Simulation summary

AuNb14Ta (P4/mmm, #123) by r²SCAN => mean atoms-in-molecules (AIM) charge on Ta -0.14 e, mean atoms-in-molecules (AIM) charge on Nb 0.13 e, mean atoms-in-molecules (AIM) charge on Au -1.64 e
Fr3Li2F5 (Fmm2) by r²SCAN => volume 20.6 Å^3/atom